First-principles data

Calculations on the reaction O-H* + MoO2Cl2 → O-MoO2Cl* + HCl at a full inhibitor layer of pivalic acid (bound by tBuCOOH + OH* → C5H9O2* + H2O; 3.6 per nm²) on a-Al₂O₃ with a surface OH coverage of 7.2 per nm² (1.11 nm² surface unit cell) with HSE06-D3(BJ)//r²SCAN+rVV10 (remark: not checked against measurements; one patch of a glass that a learned potential made; other bonds change too; the slab has a lower form) yield a reaction energy between isolated reactants and isolated products of 2.21 eV. With optB88-vdW//rev-vdW-DF2, we obtain for the reaction TiCpCl3* + Si* → TiCpCl2* + SiCl* on Si-terminated C54-TiSi2(111) (remark: this method puts whole depositions too far uphill; the surface itself rearranges) an energy change of the surface reaction, each species adsorbed on its own of -0.18 eV. With r²SCAN+rVV10, we obtain for the etch step *ZrF5 + *O + HF(g) + HF(g) → *ZrF5-F + *O-H + HF(g) (HF splitting its H-F bond over ZrF5 and O, with a second HF as the proton's relay) on fluorinated monoclinic ZrO2(-111), with 18.0 F per nm² (1.33 nm² supercell) (remark: not checked against measurements; other bonds change too; the product isn't quite the equation's; the surface is metastable, as it has a lower form) a ΔE_rxn with reactants and products at infinite separation of -0.02 eV, an E(adsorbed products) − E(separated reactants) of -0.57 eV and a desorption energy of the gas-phase product of 0.55 eV. With r²SCAN+rVV10//rev-vdW-DF2, we obtain for the H-transfer step from adsorbed BHF to the Mo(110) surface, BHF* → BF* + H* (remark: not checked against measurements) an energy change of the surface reaction, each species adsorbed on its own of -0.29 eV. Calculations on the dissociation of adsorbed SiI₂CH₃ into adsorbed CH₃ and SiI₂ on the Si-terminated (112) surface of tetragonal MoSi₂ with r²SCAN+rVV10//rev-vdW-DF2 (remark: not checked against measurements; a pose with a barely broken bond is lower) yield an energy change of the surface reaction, each species adsorbed on its own of -0.24 eV. Calculations on the reaction CH3N(CH)CH2* → CH3N(CH)CH* + H* on Al/Ir-terminated IrAl(110) with RPBE//rev-vdW-DF2 (remark: not checked against measurements) yield an energy change of the surface reaction, each species adsorbed on its own of -0.18 eV. With RPBE//rev-vdW-DF2, we obtain for NiAl(110), Al/Ni-terminated: cyclo[CH₂CH₂CH₂CHCH]* → cyclo[CH₂CH₂CHCHCH]* + H* (remark: not checked against measurements) an energy change of the surface reaction, each species adsorbed on its own of 0.93 eV. Calculations on dissociation of adsorbed CHCC into CCC* and H* on Al-terminated Al₃Ta(110) with r²SCAN+rVV10//rev-vdW-DF2 (remark: not checked against measurements) yield an energy change of the surface reaction, each species adsorbed on its own of 0.42 eV. With optB88-vdW//r²SCAN+rVV10, we obtain for the reaction N-H* + HfCp2Me2 → N-Hf(C5H5)Me2* + CpH (HfCp2Me2 = bis(cyclopentadienyl)dimethylhafnium) on AlN(0001) with 75% of the surface Al atoms bearing NH₂ and 25% bearing NH₃ (1.00 nm² surface unit cell) (remark: not checked against measurements; other bonds change too; the polar slab has an unscreened field) an energy change of reaction from isolated reactants to adsorbed products of -0.42 eV, a reaction energy between isolated reactants and isolated products of 0.14 eV and a desorption energy of the gaseous by-product of 0.56 eV. With optB88-vdW//rev-vdW-DF2, we obtain for the reaction SiHCH3* → CH3* + SiH* on Si-terminated tetragonal WSi2(112) (remark: not checked against measurements) an energy change of the surface reaction, each species adsorbed on its own of -0.23 eV. With optB88-vdW//r²SCAN+rVV10, we obtain for the reaction [C11H19O2]* + Hf(NMe2)4 → NMe2* + [C11H19O2]Hf(NMe2)3* (Hf(NMe2)4 = tetrakis(dimethylamido)hafnium) at a full inhibitor layer of 2,2,6,6-tetramethyl-3,5-heptanedione (enol) (bound by Hthd → C11H19O2* + ½ H2; 1.3 per nm²) on clean (111) facet of Cu (1.48 nm² surface unit cell) (remark: not checked against measurements; a product has no bond to the surface, and might desorb) an energy change of reaction from isolated reactants to adsorbed products of -2.31 eV. With r²SCAN+rVV10, we obtain for the reaction [C4H12NSi]* + Ru(tmm)(CO)3 → [C4H12NSi]Ru(tmm)(CO)2* + CO (Ru(tmm)(CO)3 = tricarbonyl(trimethylenemethane)ruthenium) at a full inhibitor layer of bis(dimethylamino)dimethylsilane (bound by SiMe2(NMe2)2 + H* → SiC4H12N* + C2H7N; 2.0 per nm²) on (0001) surface of β-Si₃N₄ with 6.0 OH and 6.0 NH groups per square nanometre (1.50 nm² surface unit cell) (remark: not checked against measurements; the slab has a lower form) an energy change of reaction from isolated reactants to adsorbed products of 0.81 eV and a reaction energy between isolated reactants and isolated products of 0.95 eV. Calculations on O₂* dissociation to 2 O* on Cp/Rh(111) at 1.3 Cp/nm² (1.57 nm² surface supercell) with RPBE//rev-vdW-DF2 (remark: not checked against measurements) yield an energy change of the surface reaction, each species adsorbed on its own of -2.42 eV. With rev-vdW-DF2, we obtain for the reaction Si2H6* + Cl* → SiH3SiH2* + HCl* on Si-terminated ZrSi2(021) (axes c < a < b) (remark: not checked against measurements; a pose with a barely broken bond is lower) an energy change of the surface reaction, each species adsorbed on its own of 0.60 eV. Calculations on the reaction SiH2Cl2 → SiH2Cl* + Cl* (dissociative adsorption) on unpassivated Ru(0001) surface (surface cell area 1.01 nm²) with r²SCAN+rVV10 (remark: not checked against measurements; other bonds change too) yield an E(product) − E(separated reactants) of -4.00 eV. With rev-vdW-DF2, we obtain for dissociation of adsorbed SiClF into SiF* and Cl* on Si-terminated Mo₅Si₃(110) (remark: not checked against measurements) an energy change of the surface reaction, each species adsorbed on its own of -0.25 eV. Calculations on the reaction Co(Cp)* + H* → Co* + CpH* on Al/Co-terminated CoAl(110) with optB88-vdW//rev-vdW-DF2 (remark: this method puts whole depositions too far uphill; the program warned about an electronic state) yield an energy change of the surface reaction, each species adsorbed on its own of 0.90 eV. Calculations on the reaction cyclo[CH2CH2CHCHCH]* → CpH* + H* on Si-terminated CoSi2(111) with RPBE//rev-vdW-DF2 (remark: not checked against measurements) yield an energy change of the surface reaction, each species adsorbed on its own of 0.27 eV. Calculations on the reaction Hf(NMe2)4 → C8H23HfN4* + H* (by C-H scission; Hf(NMe2)4 = tetrakis(dimethylamido)hafnium) at a full inhibitor layer of isopropanol (bound by iPrOH → C3H7O* + ½ H2; 4.0 per nm²), less one molecule per cell, on clean (110) facet of W (1.48 nm² surface unit cell) with r²SCAN+rVV10 (remark: not checked against measurements) yield an energy change of reaction from isolated reactants to adsorbed products of -0.88 eV. Calculations on the etch step *Ga + *OH + HF(g) + H2O(g) → *Ga-F + H2O(g) + H2O(g) (HF turning OH into H2O, with H2O as the proton's relay) on OH/H₂O-terminated GaN(0001) (3:1 ratio, one ligand on every top Ga) (surface unit cell of 1.05 nm²) with ωB97M-V//r²SCAN+rVV10 (remark: not checked against measurements; the polar slab has an unscreened field; the surface is metastable, as it has a lower form) yield a ΔE (separated reactants → separated products) of -0.22 eV, an energy of the separated products relative to the separated reactants, at the most favourable site found of -0.31 eV, a reaction energy to the adsorbed products, referenced to the separated reactants, excluding desorption of -0.83 eV and an energy to desorb both gaseous products of 0.61 eV. With r²SCAN+rVV10//rev-vdW-DF2, we obtain for *CH₃CH₂C(O)CHCHCHCH + *O → *CH₃CHC(O)CHCHCHCH + *OH on Ni(111) (remark: not checked against measurements; close to its periodic image, so may depend on the cell's size) an energy change of the surface reaction, each species adsorbed on its own of -0.22 eV. With HSE06-D3(BJ)//r²SCAN+rVV10, we obtain for the etch step HBr(g) → Br (on 1 Zn) + H (on 1 O) (HBr splitting its H-Br bond, starting over Zn and O) on bare WZ ZnO (101̄0) surface (1.34 nm² supercell) (remark: not checked against measurements) an energy change on forming the product from the separated reactants of -2.40 eV and an energy of the same dissociation (from the separated reactants to its lowest product found, which may be bonded otherwise than in the equation) of -2.52 eV. Calculations on the reaction O-H* + WCl5 → O-WCl4* + HCl on Cu₂O(100) slab with 5.6 bridge-bonded OH per nm² (native Cu oxide model) (1.43 nm² surface unit cell) with HSE06-D3(BJ)//r²SCAN+rVV10 (remark: not checked against measurements) yield an energy change of reaction from isolated reactants to adsorbed products of -2.08 eV, a reaction energy between isolated reactants and isolated products of -1.82 eV and a desorption energy of the gaseous by-product of 0.26 eV. With HSE06-D3(BJ)//r²SCAN+rVV10, we obtain for the reaction O-H* + Mo(NMe2)4 → O-Mo(NMe2)3* + HNMe2 (Mo(NMe2)4 = tetrakis(dimethylamido)molybdenum) on a-SiO₂ with a surface OH coverage of 4.1 per nm² (1.45 nm² surface unit cell) (remark: not checked against measurements; one patch of a glass that a learned potential made; the slab has a lower form) a reaction energy between isolated reactants and isolated products of -1.28 eV.